First-principles data

Calculations on a neutral Ni vacancy in Co5Ni (P-62m) (36-atom cell) with OFR2 yield a density of states within about 0.4 eV of the Fermi level of 0.879 states/eV per atom, a spin polarisation near the Fermi level of -63.61 %, a net spin moment of the cell of 53.05 μB and a largest spin moment on one atom of 1.714 μB. With HSE06 hybrid DFT, we obtain for a neutral Ca-on-Al antisite (site 3 of 3) in Ca2PtPd3Al4 (P-4m2) (40-atom cell) a density of states within about 0.4 eV of the Fermi level of 0.368 states/eV per atom. Calculations on SrCu2O3 (Cmmm) with HSE06 hybrid DFT yield a density of states within about 0.4 eV of the Fermi level of 0.243 states/eV per atom. Calculations on hexagonal Zr<sub>2</sub>Co<sub>12</sub>P<sub>7</sub> (P-6) with DFT (PBEsol) yield a density of states within about 0.4 eV of the Fermi level of 0.757 states/eV per atom and a largest spin moment on one atom of 0.671 μB. With DFT (PBEsol), we obtain for nitrogen-site chlorine (next to 3 Mo and 3 V) in trigonal V<sub>3</sub>Mo<sub>5</sub>N<sub>8</sub> (P-3m1) (sublattice concentration 1/16) a density of states within about 0.4 eV of the Fermi level of 0.469 states/eV per atom. Calculations on tetragonal LaScAl<sub>2</sub> (P4/mmm) with SCAN yield a density of states within about 0.4 eV of the Fermi level of 0.556 states/eV per atom. Calculations on a substitutional beryllium dopant in bcc Au (sublattice concentration 1/32) with r²SCAN-L yield a density of states within about 0.4 eV of the Fermi level of 0.290 states/eV per atom. With BEEF-vdW, we obtain for Cd substituting for V in FeV2O4 (Fd-3m) (1 in 8) a density of states within about 0.4 eV of the Fermi level of 0.658 states/eV per atom, a spin polarisation near the Fermi level of -98.53 %, a net spin moment of the cell of 2.998 μB and a largest spin moment on one atom of 3.447 μB. With MS-B86bl, we obtain for a neutral oxygen interstitial defect in triclinic Hf<sub>3</sub>Ta<sub>2</sub>NbC<sub>6</sub> (P-1) (24-atom host supercell) a density of states within about 0.4 eV of the Fermi level of 0.254 states/eV per atom. Calculations on nickel-site cobalt in rhombohedral MoNiAl<sub>10</sub> (R-3) (sublattice concentration 1/4) with r2SCAN meta-GGA yield a density of states within about 0.4 eV of the Fermi level of 0.471 states/eV per atom. With r2SCAN meta-GGA, we obtain for antimony-site tin (5-fold site) in orthorhombic La<sub>2</sub>PtNi<sub>4</sub>Sb<sub>3</sub> (C222) (sublattice concentration 1/9) a density of states within about 0.4 eV of the Fermi level of 0.696 states/eV per atom. With AM05, we obtain for a neutral palladium-on-indium antisite in cubic PdCu<sub>4</sub>In (F-43m) (24-atom host supercell) a density of states within about 0.4 eV of the Fermi level of 0.386 states/eV per atom. With DFT (PBEsol), we obtain for MgScSe2 (P-3m1) a density of states within about 0.4 eV of the Fermi level of 0.349 states/eV per atom. Calculations on a neutral native aluminum interstitial in orthorhombic YPdAl (Pnma) (24-atom host supercell) with AM05 yield a density of states within about 0.4 eV of the Fermi level of 0.564 states/eV per atom. With optB88-vdW, we obtain for Sr4AuZn3 (Pmm2) a density of states within about 0.4 eV of the Fermi level of 0.805 states/eV per atom. With HSEsol+SOC, we obtain for orthorhombic Ni<sub>2</sub>AlSi<sub>3</sub> (C222<sub>1</sub>) a density of states within about 0.4 eV of the Fermi level of 0.154 states/eV per atom. Calculations on the neutral lanthanum vacancy in tetragonal Mg<sub>2</sub>LaZn<sub>4</sub> (I4/mmm) (28-atom host supercell) with r²SCAN+rVV10 yield a density of states within about 0.4 eV of the Fermi level of 0.306 states/eV per atom. With r2SCAN meta-GGA, we obtain for hexagonal Mg<sub>3</sub>In (P6<sub>3</sub>/mmc) a density of states within about 0.4 eV of the Fermi level of 0.410 states/eV per atom. With DFT (PBEsol), we obtain for oxygen-site selenium in cubic Ti<sub>3</sub>Cu<sub>3</sub>O (Fd-3m) (sublattice concentration 1/4) a density of states within about 0.4 eV of the Fermi level of 0.918 states/eV per atom. Calculations on Sr2Mg4Sn3Bi (P-4m2) with optB88-vdW yield a density of states within about 0.4 eV of the Fermi level of 0.174 states/eV per atom. With r2SCAN meta-GGA, we obtain for monoclinic Sc<sub>3</sub>Ir<sub>6</sub>AlGa<sub>20</sub> (C2) a density of states within about 0.4 eV of the Fermi level of 0.401 states/eV per atom. With r²SCAN+SOC, we obtain for magnesium-site lithium in cubic Mg<sub>2</sub>AuAg (Fm-3m) (sublattice concentration 1/16) a density of states within about 0.4 eV of the Fermi level of 0.266 states/eV per atom. With HISS, we obtain for a neutral native aluminum interstitial in tetragonal InAlS<sub>2</sub> (I4/mcm) (32-atom host supercell) a density of states within about 0.4 eV of the Fermi level of 0.068 states/eV per atom. Calculations on La2TaIr3Si4 (P-4m2) with HSE06 hybrid DFT yield a density of states within about 0.4 eV of the Fermi level of 0.460 states/eV per atom. Calculations on zirconium-site sodium (site 1 of 2) in monoclinic Hf<sub>2</sub>Zr<sub>2</sub>NbN<sub>5</sub> (C2) (sublattice concentration 1/6) with r²SCAN+SOC yield a density of states within about 0.4 eV of the Fermi level of 0.268 states/eV per atom. Calculations on a neutral oxygen interstitial defect in tetragonal TaRh (P4/nmm) (32-atom host supercell) with DFT (PBEsol) yield a density of states within about 0.4 eV of the Fermi level of 0.802 states/eV per atom. With optB88-vdW, we obtain for MoSi2-type Ti<sub>2</sub>Pd (I4/mmm) a density of states within about 0.4 eV of the Fermi level of 0.796 states/eV per atom. With SCAN+rVV10, we obtain for Y5Ge3C (P63/mcm) a density of states within about 0.4 eV of the Fermi level of 0.490 states/eV per atom. Calculations on P substituting for Se (next to 3 Mo) in NbMoS3Se (Cm) (1 in 6) with HSE06+D3(BJ) yield a density of states within about 0.4 eV of the Fermi level of 0.239 states/eV per atom, a spin polarisation near the Fermi level of 25.21 %, a net spin moment of the cell of 1.069 μB and a largest spin moment on one atom of 0.274 μB. With r²SCAN+rVV10, we obtain for the neutral tungsten vacancy in cubic NbWCrMn (F-43m) (32-atom host supercell) a density of states within about 0.4 eV of the Fermi level of 0.589 states/eV per atom, a spin polarisation near the Fermi level of -37.16 %, a net spin moment of the cell of 5.155 μB and a largest spin moment on one atom of 0.771 μB. With DFT (PBEsol), we obtain for TiIrCoSi (F-43m) (remark: not the ground state) a density of states within about 0.4 eV of the Fermi level of 0.481 states/eV per atom, a spin polarisation near the Fermi level of -10.88 % and a largest spin moment on one atom of 1.457 μB. With HISS, we obtain for a neutral calcium-on-aluminum antisite (site 1 of 5) in tetragonal Ca<sub>2</sub>AgAl<sub>7</sub> (P4mm) (40-atom host supercell) a density of states within about 0.4 eV of the Fermi level of 0.229 states/eV per atom.